W2SeS3 (Pm); r2SCAN and r2SCAN+rVV10 (remark: signs depend on the cell's orientation); Pockels coefficient (r31): 0.02 pm/V; Pockels coefficient (r13): 0.01 pm/V; Pockels coefficient (r53): 0.01 pm/V; Pockels coefficient (r23): 0.01 pm/V